Computed values

| compound | space group | functional | result |
|---|---|---|---|
| MgCdS₂ | R3m, No. 160 | DFT-r2SCAN | root-mean-square displacement of Mg along one axis at 0 K 0.060 Å; root-mean-square displacement of Cd along one axis at 0 K 0.046 Å; root-mean-square displacement of S along one axis at 0 K 0.054 Å |
| Ge₂SeS | Pmc2₁, No. 26 | r²SCAN+rVV10 | root-mean-square displacement of Ge along one axis at 0 K 0.049 Å; root-mean-square displacement of Se along one axis at 0 K 0.045 Å; root-mean-square displacement of S along one axis at 0 K 0.055 Å |
| CaH₂P₄O₁₂ | P2₁/c, No. 14 | DFT-r2SCAN | root-mean-square displacement of Ca along one axis at 0 K 0.049 Å; root-mean-square displacement of H along one axis at 0 K 0.127 Å; root-mean-square displacement of P along one axis at 0 K 0.046 Å; root-mean-square displacement of O along one axis at 0 K 0.065 Å |
| MgSnTeO₆ | P-31c, No. 163 | DFT-r2SCAN | root-mean-square displacement of Mg along one axis at 0 K 0.048 Å; root-mean-square displacement of Sn along one axis at 0 K 0.029 Å; root-mean-square displacement of Te along one axis at 0 K 0.027 Å; root-mean-square displacement of O along one axis at 0 K 0.051 Å |
| Ca₂BN₂H | Pnma, No. 62 | DFT-r2SCAN | root-mean-square displacement of Ca along one axis at 0 K 0.050 Å; root-mean-square displacement of B along one axis at 0 K 0.059 Å; root-mean-square displacement of N along one axis at 0 K 0.063 Å; root-mean-square displacement of H along one axis at 0 K 0.143 Å |
| Ba2AlTaO6 | R-3m | DFT-r2SCAN | root-mean-square displacement of Ba along one axis at 0 K 0.036 Å; root-mean-square displacement of Al along one axis at 0 K 0.044 Å; root-mean-square displacement of Ta along one axis at 0 K 0.027 Å; root-mean-square displacement of O along one axis at 0 K 0.056 Å |
| AgSH | Aem2, No. 39 | r²SCAN+rVV10 | root-mean-square displacement of Ag along one axis at 0 K 0.056 Å; root-mean-square displacement of H along one axis at 0 K 0.166 Å; root-mean-square displacement of S along one axis at 0 K 0.068 Å |
| NaCaLaH₆ | P3, No. 143 | DFT-r2SCAN | root-mean-square displacement of Na along one axis at 0 K 0.087 Å; root-mean-square displacement of Ca along one axis at 0 K 0.051 Å; root-mean-square displacement of La along one axis at 0 K 0.036 Å; root-mean-square displacement of H along one axis at 0 K 0.147 Å |
| BaIn2P2 | P63/mmc | r²SCAN+rVV10 | root-mean-square displacement of Ba along one axis at 0 K 0.039 Å; root-mean-square displacement of In along one axis at 0 K 0.040 Å; root-mean-square displacement of P along one axis at 0 K 0.051 Å |
| PrCuAl₃ | I4mm, No. 107 | DFT-r2SCAN | root-mean-square displacement of Pr along one axis at 0 K 0.034 Å; root-mean-square displacement of Cu along one axis at 0 K 0.044 Å; root-mean-square displacement of Al along one axis at 0 K 0.053 Å |
| MnF₂ | Pa-3, No. 205 | r²SCAN+U | root-mean-square displacement of Mn along one axis at 0 K 0.046 Å; root-mean-square displacement of F along one axis at 0 K 0.065 Å |
| Ag(C₄H₄N₂)(NO₂) | C2/c, No. 15 | r²SCAN+rVV10 | root-mean-square displacement of Ag along one axis at 0 K 0.053 Å; root-mean-square displacement of C along one axis at 0 K 0.069 Å; root-mean-square displacement of O along one axis at 0 K 0.089 Å; root-mean-square displacement of N along one axis at 0 K 0.072 Å; root-mean-square displacement of H along one axis at 0 K 0.138 Å |
| RuIrF₆ | R-3, No. 148 | DFT-r2SCAN | root-mean-square displacement of Ru along one axis at 0 K 0.032 Å; root-mean-square displacement of Ir along one axis at 0 K 0.028 Å; root-mean-square displacement of F along one axis at 0 K 0.059 Å |
| InAl₃(BO₃)₄ | R32, No. 155 | DFT-r2SCAN | root-mean-square displacement of In along one axis at 0 K 0.034 Å; root-mean-square displacement of Al along one axis at 0 K 0.042 Å; root-mean-square displacement of B along one axis at 0 K 0.049 Å; root-mean-square displacement of O along one axis at 0 K 0.051 Å |
| SrP₂O₆ | P2₁/c, No. 14 | DFT-r2SCAN | root-mean-square displacement of Sr along one axis at 0 K 0.043 Å; root-mean-square displacement of P along one axis at 0 K 0.044 Å; root-mean-square displacement of O along one axis at 0 K 0.063 Å |
| MnZrSe₃ | P2₁/m, No. 11 | r²SCAN+rVV10 | root-mean-square displacement of Mn along one axis at 0 K 0.052 Å; root-mean-square displacement of Zr along one axis at 0 K 0.041 Å; root-mean-square displacement of Se along one axis at 0 K 0.043 Å |
| Hf6CoBi2 | P-62m | DFT-r2SCAN | root-mean-square displacement of Hf along one axis at 0 K 0.032 Å; root-mean-square displacement of Co along one axis at 0 K 0.045 Å; root-mean-square displacement of Bi along one axis at 0 K 0.029 Å |
| LaCu3S3 | R-3 | DFT-r2SCAN | root-mean-square displacement of La along one axis at 0 K 0.035 Å; root-mean-square displacement of Cu along one axis at 0 K 0.054 Å; root-mean-square displacement of S along one axis at 0 K 0.050 Å |
| MgSc₂S₄ | Fd-3m, No. 227 | DFT-r2SCAN | root-mean-square displacement of Mg along one axis at 0 K 0.058 Å; root-mean-square displacement of Sc along one axis at 0 K 0.048 Å; root-mean-square displacement of S along one axis at 0 K 0.051 Å |
| SrFeF₄ | I4/mcm, No. 140 | r²SCAN+U | root-mean-square displacement of Sr along one axis at 0 K 0.041 Å; root-mean-square displacement of Fe along one axis at 0 K 0.051 Å; root-mean-square displacement of F along one axis at 0 K 0.069 Å |
| Tl₄ThTe₄ | C2/m, No. 12 | r²SCAN+rVV10 | root-mean-square displacement of Tl along one axis at 0 K 0.048 Å; root-mean-square displacement of Th along one axis at 0 K 0.035 Å; root-mean-square displacement of Te along one axis at 0 K 0.044 Å |
| Ruddlesden-Popper SrLa₂Al₂O₇ | I4/mmm, No. 139 | DFT-r2SCAN | root-mean-square displacement of Sr along one axis at 0 K 0.038 Å; root-mean-square displacement of La along one axis at 0 K 0.031 Å; root-mean-square displacement of Al along one axis at 0 K 0.043 Å; root-mean-square displacement of O along one axis at 0 K 0.056 Å |
| Zr₂NiP₂ | P6₃/mmc, No. 194 | DFT-r2SCAN | root-mean-square displacement of Zr along one axis at 0 K 0.036 Å; root-mean-square displacement of Ni along one axis at 0 K 0.040 Å; root-mean-square displacement of P along one axis at 0 K 0.043 Å |
| CaAg₂MgF₆ | P2₁/c, No. 14 | DFT-r2SCAN | root-mean-square displacement of Ag along one axis at 0 K 0.049 Å; root-mean-square displacement of Ca along one axis at 0 K 0.048 Å; root-mean-square displacement of Mg along one axis at 0 K 0.051 Å; root-mean-square displacement of F along one axis at 0 K 0.070 Å |
| GaF₃ | Cmcm, No. 63 | DFT-r2SCAN | root-mean-square displacement of Ga along one axis at 0 K 0.037 Å; root-mean-square displacement of F along one axis at 0 K 0.061 Å |
| Y₂MgVO₆ | P2₁/c, No. 14 | r²SCAN+U | root-mean-square displacement of Y along one axis at 0 K 0.036 Å; root-mean-square displacement of Mg along one axis at 0 K 0.047 Å; root-mean-square displacement of V along one axis at 0 K 0.036 Å; root-mean-square displacement of O along one axis at 0 K 0.054 Å |
| Sr₂SnO₄ | Pbam, No. 55 | DFT-r2SCAN | root-mean-square displacement of Sr along one axis at 0 K 0.038 Å; root-mean-square displacement of Sn along one axis at 0 K 0.031 Å; root-mean-square displacement of O along one axis at 0 K 0.056 Å |
| D019 MoCo3 | P63/mmc | DFT-r2SCAN | root-mean-square displacement of Mo along one axis at 0 K 0.032 Å; root-mean-square displacement of Co along one axis at 0 K 0.038 Å |
| LaCuOS | P4/nmm, No. 129 | DFT-r2SCAN | root-mean-square displacement of La along one axis at 0 K 0.033 Å; root-mean-square displacement of Cu along one axis at 0 K 0.059 Å; root-mean-square displacement of O along one axis at 0 K 0.056 Å; root-mean-square displacement of S along one axis at 0 K 0.053 Å |
| LiCrCl₄ | Imma, No. 74 | r²SCAN+U | root-mean-square displacement of Li along one axis at 0 K 0.102 Å; root-mean-square displacement of Cr along one axis at 0 K 0.045 Å; root-mean-square displacement of Cl along one axis at 0 K 0.057 Å |
| CsCr(CO₃)₂ | R-3, No. 148 | r²SCAN+U | root-mean-square displacement of Cs along one axis at 0 K 0.047 Å; root-mean-square displacement of Cr along one axis at 0 K 0.039 Å; root-mean-square displacement of C along one axis at 0 K 0.050 Å; root-mean-square displacement of O along one axis at 0 K 0.059 Å |
| Mg₃BiN | Pm-3m, No. 221 | DFT-r2SCAN | root-mean-square displacement of Mg along one axis at 0 K 0.058 Å; root-mean-square displacement of Bi along one axis at 0 K 0.032 Å; root-mean-square displacement of N along one axis at 0 K 0.057 Å |